{"formula": "Ru₄NiAl₅", "sg": "C2/m, monoclinic", "xc": "SevenNet-l3i5 (machine-learned potential)", "min. optical phonon freq. at Γ (imag. as negative) [cm⁻¹]": 118.3}
{"formula": "Hf₃TiCu₆", "sg": "Amm2, orthorhombic", "case": "at the lattice parameters of Hf₃TiPt₆", "xc": "r2SCAN", "mean nearest-neighbor separation [Å]": 2.762, "mean Cu-site bond distance (CN = 10) [Å]": 2.834}